A Si dangling bond (backed by three Si, a model of the Pb1 centre) near the interface of interface between Si₄O₅N₂ and Si(001) (1.0 Å into the Si from interface 2, total charge 0, reaction: Si• + H2 → Si-H + H) was studied in RPBE (remark: one path at one site in one model; the same calculation in HSE06 missed its lab check), where its reaction energy from separated reactants to separated products equals 1.47 eV.
Interstitial K (Kᵢ) in rhombohedral antimony(III) telluride (R3̄m) was studied in r2SCAN+rVV10 with HSE06 band edges + a hydrogenic model with r2SCAN's band mass (remark: an unsure finite-size correction; a lower state may be missing; spin-orbit coupling matters here, and is left out; this method missed its lab check), where its transition level above valence band (+1/0) equals 0.43 eV and its transition level below conduction band (+1/0) equals 0.00 eV.
Within HSE06 on r2SCAN+rVV10 geometries, the SnS-type PbGeSSe monolayer with an upper Ge–Se sublayer and a lower Pb–S sublayer (polar initial guess, then relaxed) (remark: not checked against measurements) is found to have a valence band maximum relative to the vacuum above (at 0.89 of the way from Γ to X) of -5.224 eV and a conduction band minimum relative to the vacuum above (at 0.90 of the way from Γ to Y) of -3.639 eV.
Within TASK, a near-interface hydrogen interstitial in a-SiO₂/ML-MoS₂ (on the a-SiO₂ side, 5.1 Å from interface 2, bonds: 1 O at charge +1, 1 Si at charge -1) (remark: one site in one model; a metastable level in HSE06; its depth differs with its charge; the same calculation in HSE06 missed its lab check) is found to have a transition level above valence band of monolayer MoS2 (0/-1) of 1.42 eV.
Within PBEsol on r2SCAN geometries, Ni-site Hf (Hf_Ni) in NiSi₂ (nickel disilicide) (Fm3̄m) (remark: not checked against measurements) is found to have a solution energy (against bulk Hf and bulk Ni) of 3.40 eV.
A complex of interstitial H and Al-site Li (Hᵢ–Li_Al) in wurtzite aluminum nitride (charge +1, Cs symmetry, local vibrational mode: the only one, mainly a stretch of N-H) was studied in HSE06 at r2SCAN's lattice (remark: the ground state's spin is unsure), where its harmonic wavenumber equals 3473 cm-1.
Within HSE06, nitrogen vacancy near the SiO₂/GaN(11̄00) interface (distance into GaN from interface 1: 0.5 Å, first coordination shell of 3 Ga and 1 Si) (remark: one site in one model; the defect moves or rebonds away from this site; includes a wider rearrangement of the stack; this method missed its lab check) is found to have an effective correlation energy U (charge +2) of -0.75 eV.
Within harmonic transition-state theory on RPBE//rev-vdW-DF2, TiCl₄* dissociation to TiCl₃* + Cl* on the (110) face of Al-terminated Al₃Ti carrying 3.6 CH₃CH(CH₂)CH₃ per nm² (1.4 nm² surface supercell) (remark: the layer rearranges into a higher form than its reference, and a lower one may exist; getting through the layer probably has a higher barrier; may be too fast, as any rise to the separated fragments isn't counted) is found to have a log10 of the reaction probability per collision from the gas (300 °C, if the layer doesn't block it) of -30.0.
Within ωB97X-D3(BJ), the ReCl₅ + SiH₄ → Re(SiH₃)Cl₄ + HCl silylation transition state in the gas phase (triplet pathway) is found to have a Re-Cl distance (breaking bond) of 2.49 Å, a Re-Cl Mayer bond order (breaking bond) of 0.63, a H-Si distance (breaking bond) of 1.86 Å, a H-Si Mayer bond order (breaking bond) of 0.23, a Re-Si distance (forming bond) of 2.66 Å and a Re-Si Mayer bond order (forming bond) of 0.66.
A complex of P on the In site and P on the In site (P_In–P_In) in zinc blende indium phosphide (charge -1, spin 1/2, about C1 symmetry, nucleus: P with 3 P at 2.22 to 2.26 Å, part of the defect, 4.81 Å from the atom with the most spin) was studied in HSE06 (remark: this charge is never the stable one; rough, as it's sensitive to the k-mesh; the isotropic part lacks core polarization), where its isotropic ³¹P hyperfine coupling a equals -7.91 MHz and its axial ³¹P hyperfine coupling b (A∥ = a + 2b) equals 2.59 MHz.
Within PBE0-D3(BJ) on r2SCAN+rVV10 geometries, the reaction Ta-N + NH3 → Ta-NH2 + H-N of one molecule with one Ta-N bond in a-Ta₃N₅ (one typical site: 2.04 Å bond, attacked Ta with 6 N neighbors, leaving N with 4 Ta neighbors, angles to the bond 99°, 112° and 127°) (remark: barely checked against measurements; a learned potential made the glass; other bonds change too; probably about 0.2 eV too low, to judge by coupled cluster on molecules; the search is unsure in glasses with a metal; the attacked bond doesn't fully break) is found to have a transition-state energy (relative to the free gas and the empty glass) of 2.68 eV.
The etch step (*Ge)SiCl3 + H(g) → *Ge• + SiHCl3(g) (H• breaking the last Si-Ge back bond, from the Si side; once the site has reacted with 2 Cl2) on Si₀.₅Ge₀.₅(100)-2×1 with one Cl saturating the dangling bond of each dimer atom (at a site with one Si that starts bonded to Cl at 2.07, Cl at 2.07, Cl at 2.08, Cl at 2.69 and Ge at 2.55 Å, whose 2.55 Å bond breaks, 1.22 nm² cell) was studied in r2SCAN+rVV10 (remark: not checked against measurements; includes the strain of a crowded layer; may include the relief of strain in an etched pit; one random arrangement of the alloy; other bonds change too), where its reaction energy (from the separated reactants to the separated products) equals -3.61 eV.